Calculated properties

monoclinic SnGe2SiO8 (P2/m) by MACE-MPA-0 (machine-learned potential) -> lowest optical phonon at the zone centre (negative if imaginary) 143.2 cm⁻¹
trigonal W2SSe3 (P3m1), +1.5% (0001) biaxial strain by r2SCAN+SOC -> computed smallest direct gap 0.963 eV
trigonal ZrPt3S6Se2 (P3m1) by GFN1-xTB (tight binding) (remark: doubtful: it relaxed to a cell whose proportions differ from the given one's by over 8%) -> volume 18 Å³ per atom
hexagonal Zr2SiO3 (P-6m2) by DFT-PBEsol -> formation energy -2.0 eV per atom
rhombohedral Pb2ZrSnO6 (R3m) by DFT-PBE -> lattice constant a 5.883 Å, lattice constant c 14.66 Å, density 8.166 g/cm³, mean distance to the nearest neighbour 2.137 Å
cubic RuCo (Pm-3m) by DFT-PBEsol -> computed band gap 0.0 eV
trigonal Te (P3121), -0.75% (11-20) biaxial strain by PBE+D3(BJ) -> lattice constant a 4.288 Å, lattice constant c 5.916 Å, density 6.703 g/cm³, mean distance to the nearest neighbour 2.929 Å, shortest distance from Te to its first shell of neighbours 2.929 Å, longest distance from Te to its first shell of neighbours 2.931 Å [measured: unstrained Te (hexagonal chains, P3121): density = 6.25 g/cm³ (298 K); unstrained Te (trigonal (A8), P3121): a = 4.457, c = 5.927 Å]
monoclinic GaAlN2 (P2/m) by DFT-PBE -> computed band gap 0.3 eV
monoclinic AgSrAsS3 (Cc) by DFT-PBE -> mean distance from the Sr site to its 4 nearest neighbours 2.988 Å
rhombohedral LaAlO3 by PBE+D3 (remark: doubtful: it includes the strain energy of another functional's geometry) -> formation energy -3.3 eV per atom [measured: formation enthalpy = -3.7185 eV/atom (298 K)]
monoclinic PdNi3Sn2Si2 (Pm), -1.5% (001) biaxial strain by DFT-PBEsol -> density of states within about 0.2 eV of the Fermi level 0.464 states/eV per atom, energy relative to the unstrained cell 3.518 meV/atom, mean in-plane stress, positive in tension -2.393 GPa
orthorhombic FePdPt2 (Pmmm), shear strain of +0.75% between the [010] and [100] directions by MACE-MPA-0 (machine-learned potential) -> energy relative to the unstrained cell 0.299 meV/atom, shear stress 0.857 GPa
rhombohedral GeSi5N8 (R-3m) by GFN1-xTB (tight binding) -> volume 9 Å³ per atom
Ru2CoRh (Pmm2) by DFT-r2SCAN (remark: not the ground state) -> density of states within about 0.2 eV of the Fermi level 1.068 states/eV per atom, mean Fermi velocity 3.595 10⁵ m/s, spin polarisation near the Fermi level 13.79 %, largest spin moment on one atom 1.753 μB
rhombohedral Hf3Mo3Sn2 (R32), -2.4% (11-20) biaxial strain by DFT-r2SCAN -> volume 18 Å³ per atom
trigonal Al3B3N4As2 (P3m1), at 3 GPa by r2SCAN+D3(BJ) -> volume 12 Å³ per atom
LaAgNi (P-6m2) by DFT-PBE -> computed band gap 0.0 eV
trigonal VNbN2 (P3m1), at 1.5 GPa by DFT-r2SCAN -> density of states within about 0.2 eV of the Fermi level 0.480 states/eV per atom, mean Fermi velocity 2.813 10⁵ m/s
tetragonal Ca2AlTaO6 (P4/mmm) by SevenNet-l3i5+D3(BJ) (machine-learned potential) -> elastic constant C44 85.49 GPa, Poisson's ratio (Hill average) 0.263, longitudinal speed of sound in a polycrystal 7.615 km/s, transverse speed of sound in a polycrystal 4.316 km/s, elastic Debye temperature 630.2 K
GeSi3O8 (Immm), at 4 GPa by MACE-MPA-0 (machine-learned potential) -> volume 8 Å³ per atom
orthorhombic In2SeS (Pmn21) by DFT-PBEsol -> computed smallest direct gap 1.231 eV
orthorhombic In3As2Sb (Imm2), uniaxial ε_[100] = -3%, ε_⊥ = 0 by PBEsol+D3(BJ) -> computed band gap 0.0 eV
rhombohedral SnSi4CGe4 (R3m), at 4 GPa by DFT-PBEsol -> lattice constant a 3.768 Å, lattice constant c 47.24 Å, density 4.577 g/cm³, mean distance to the nearest neighbour 2.286 Å, shortest distance from Si to its first shell of neighbours 2.218 Å, longest distance from Si to its first shell of neighbours 2.361 Å
Hf2PtS5Se, two-dimensional crystal, uniaxial strain of -1% in the sheet plane, transverse to the shortest primitive vector by DFT-PBE -> lattice constant a 3.653 Å, lattice constant b 18.07 Å, mean distance to the nearest neighbour 2.486 Å, height between the outermost atoms 3.255 Å, shortest distance from Pt to its first shell of neighbours 2.426 Å, longest distance from Pt to its first shell of neighbours 2.557 Å